## YMgCo2Ni2 (Imm2, No. 44)
r²SCAN results
net moment: 0.57 μB per atom

## orthorhombic Ag2SO4 (Fddd)
r2SCAN+rVV10 results
net moment: 0.00 μB per atom

## ordered ZnSe0.75S0.25 (P-43m, No. 215)
r2SCAN+rVV10 results
net moment: 0.00 μB per atom

## Al2(CN2)3 (R-3c, No. 167)
HSEsol results
net moment: 0.00 μB per atom

## ScNbO2(SeO3)2 (P21/c)
HSE results
net moment: 0.00 μB per atom

## Bi4Sb3Te (Pm, No. 6)
vdW-DF-cx results
net moment: 0.00 μB per atom

## Ba3Si2B6O16 (P-1, No. 2)
r2SCAN+rVV10 results
net moment: 0.00 μB per atom

## Li5MnF8 (Cmmm, No. 65)
r2SCAN+U results
remark: the magnetic order is undecided
net moment: 0.29 μB per atom

## Cs2HgSe2 (I4/mmm, No. 139)
HSEsol results
net moment: 0.00 μB per atom

## Na2Pd2Sb (C2/c)
r²SCAN results
net moment: 0.00 μB per atom

## Nd2Ni2Rh (Cmce, No. 64)
r²SCAN results
remark: 4f moments left out
net moment: 0.00 μB per atom

## CsGa7 (R-3m, No. 166)
r²SCAN results
net moment: 0.00 μB per atom

## ScCo2Sn (Fm-3m, No. 225)
r²SCAN results
net moment: 0.00 μB per atom
expt.: saturation moment per atom = 0.255 μB (at 4.2 or 5 K)

## Cd3Te2S (P3m1)
r2SCAN+rVV10 results
net moment: 0.00 μB per atom

## Er2SI2 (R-3m, No. 166)
rev-vdW-DF2 results
remark: 4f moments left out
net moment: 0.00 μB per atom

## NbPt2 (Immm)
GGA-PBEsol results
net moment: 0.00 μB per atom

## Ca4GdSe5 (I4/mmm)
r²SCAN results
net moment: 0.00 μB per atom

## LaIr3 (R-3m, No. 166)
optB86b-vdW results
net moment: 0.00 μB per atom

## CdZn2Se3 (Cc, No. 9)
r2SCAN+rVV10 results
net moment: 0.00 μB per atom

## CuAlSeS (I212121)
r2SCANh results
net moment: 0.00 μB per atom

## Sr2La2O5 (C2/m, No. 12)
r²SCAN results
net moment: 0.00 μB per atom

## WRh5 (Cmcm)
r²SCAN results
net moment: 0.00 μB per atom

## LiCuO (I4/mmm, No. 139)
r2SCAN+U+rVV10 results
net moment: 0.00 μB per atom

## K2BeSnTe4 (I-42m, No. 121)
r²SCAN results
net moment: 0.00 μB per atom